DFT results

DFT (PBEsol) gives Nb substituting for Cr in CrPt6In (P4/mmm) (1 in 4) a density of states within about 0.4 eV of the Fermi energy of 0.807 states/eV per atom, a spin polarisation near the Fermi level of 38.62 %, a net μ_spin per cell of 7.579 μ_B and a maximum local spin moment of 2.611 μ_B.

DFT (PBEsol) predicts that Bi1 O4 V1 (100) (C2, monoclinic) (6.3 Å thick film) has a VBM depth below vacuum of 8.19 eV.

DFT (r2SCAN) predicts that the (100) surface of VNiSi (Pnma) (8.9 Å film) has a spin polarisation near the Fermi level of 4.94 % and a maximum local spin moment of 1.915 μ_B.

hybrid DFT (HSE06) predicts that As1 Ga3 P2 (P3m1, trigonal) has a computed width of the largest electronic gap close to EF of 1.739 eV and a computed energy gap between occupied and unoccupied states of 1.739 eV.

DFT (r2SCAN) predicts that the neutral V_Pt defect in Ag5 Pt4 (I4/mmm, tetragonal) (27-atom host supercell) has a density of states within about 0.4 eV of the Fermi energy of 0.574 states/eV per atom.

r2SCAN+SOC predicts that Bi3 In3 Se8 (R-3m, rhombohedral) has a density of states within about 0.4 eV of the Fermi energy of 0.299 states/eV per atom.

DFT (PBEsol) predicts that a (001) thin film of Cu1 Sn2 (ca. 12 Å thick, outermost tin exchanged for antimony) (remark: doubtful) has a density of states within about 0.2 eV of the Fermi energy of 0.293 states/eV per atom.

TM gives Fe3 Mn1 (0001) (P6_3/mmc, hexagonal) (3.9 Å thick film) a total magnetic moment per atom of 3.14 Bohr magnetons per atom.

optPBE-vdW predicts that the neutral V_In defect (site 1 of 2) in Co3 In2 Ni3 (Amm2, orthorhombic) (32-atom host supercell) has a density of states within about 0.4 eV of the Fermi energy of 1.340 states/eV per atom, a spin polarisation near the Fermi level of -62.93 %, a net μ_spin per cell of 20.36 μ_B and a maximum local spin moment of 1.578 μ_B.

r2SCAN+D3(BJ) predicts that N1 Sc2 Zn1 (001) (Cmcm, orthorhombic) (8.8 Å thick film) has a density of states within about 0.2 eV of the Fermi energy of 0.667 states/eV per atom.

DFT (r2SCAN) gives rock-salt NpS (001) (13.5 Å thick film) a density of states within about 0.2 eV of the Fermi energy of 0.830 states/eV per atom, a spin polarisation near the Fermi level of 41.85 % and a maximum local spin moment of 4.019 μ_B.

DFT (PBEsol) gives Ag1 In12 Mg3 (P4/mmm, tetragonal) an incompressibility of 48 GPa.

OFR2 gives the Nb_Ta defect in N1 Ta3 Zn2 (P4_132, cubic) (1/12 substitution) (remark: doubtful: it includes the strain energy of another functional's geometry) a substitution energy E_sub of -0.16 eV.

DFT (r2SCAN) predicts that As2 S1 Sc6 (010) (C2/m, monoclinic) (3.7 Å thick film) has a specific surface energy of 1.32 J m⁻².

HISS gives a neutral Ti vacancy (next to 3 O) in Ti8CO4 (P-4m2) (26-atom cell) a density of states within about 0.4 eV of the Fermi energy of 0.415 states/eV per atom.

hybrid DFT (HSE06) predicts that ordered Al2Sn0.5Si0.5Se (I-4, tetragonal) has a V/N of 25.0 Å^3/atom.

HISS+SOC gives Ba1 Cd2 Cs2 Se4 (C2/m, monoclinic) a CBM effective mass of 0.26 mₑ.

DFT (LDA) gives the neutral F_i defect in Hf1 Pt1 S2 Se2 (P3m1, trigonal) (24-atom host supercell) a computed width of the largest electronic gap close to EF of 0.448 eV and a computed energy gap between occupied and unoccupied states of 0.000 eV.

hybrid DFT (HSE06) predicts that perovskite CaFeO3 (100) (Pnma, orthorhombic) (7.9 Å thick film) (remark: doubtful: it includes the strain energy of another functional's geometry) has a specific surface energy of 0.73 J m⁻².

CHGNet 0.3.0 (machine-learned potential) gives Au1 B24 Si7 (Cm, monoclinic) (two dopants in close proximity) an energy of the pair relative to the two isolated defects of 0.462 eV.

hybrid DFT (HSE06) predicts that NaAuCo2O4 (C2/m) has a V/N of 10.9 Å^3/atom.

r2SCAN+SOC predicts that the (110) surface of Hf2ZrN (Pnna) (9.4 Å film) (remark: doubtful: it includes the strain energy of another functional's geometry) has a specific surface energy of 2.25 J m⁻².

DFT (PBEsol) gives Ga2 Hf1 Mo2 (P4/mbm, tetragonal) a wavenumber of the lowest-lying optical phonon at the Brillouin zone centre (negative if imaginary) of 56.65 cm⁻¹.

rMS-RPBEl predicts that the (101) surface of BaNiSi (P4/nmm) (11.1 Å film) has a density of states within about 0.2 eV of the Fermi energy of 0.710 states/eV per atom.

PET-OMat-S (machine-learned potential) gives Co1 Ni2 W1 (100) (I4/mmm, tetragonal) (3.5 Å thick film) a specific surface energy of 2.66 J m⁻².

r2SCAN+rVV10 predicts that the Sb_Mn defect in Mn1 Se1 (P4/nmm, tetragonal) (1/16 substitution) has a density of states within about 0.4 eV of the Fermi energy of 0.094 states/eV per atom, a spin polarisation near the Fermi level of -83.82 %, a net μ_spin per cell of 4 μ_B and a maximum local spin moment of 4.105 μ_B.

DFT (r2SCAN) gives Ni1 Pd4 Pt1 (P1, triclinic) (remark: doubtful: the cell and its end members may not have kept one structure) a ΔH_mix relative to Pd2Ni (C2/m) and Pd2Pt (C2/m) of 3.647 meV/atom.

hybrid DFT (HSE06) predicts that ordered Sr0.5Ca0.5CuF4 (I-4, tetragonal) (remark: doubtful) has a computed width of the largest electronic gap close to EF of 4.958 eV.

r2SCAN+SOC gives Li4 O5 U1 (110) (I4/m, tetragonal) (4.7 Å thick film) a VBM depth below vacuum of 5.12 eV.

DFT (r2SCAN) predicts that the Co_Ni defect in Ni1 Si3 Sr2 (Pmm2, orthorhombic) (1/4 substitution) has a density of states within about 0.4 eV of the Fermi energy of 0.414 states/eV per atom.

WC gives AgCdGaTe3 (Cm) (remark: doubtful: it includes the strain energy of another functional's geometry) a heat of formation of -0.20 eV per atom.

r2SCAN+rVV10 predicts that Ge1 Ni1 Ta1 (Pnma, orthorhombic) has a density of states within about 0.4 eV of the Fermi energy of 0.517 states/eV per atom.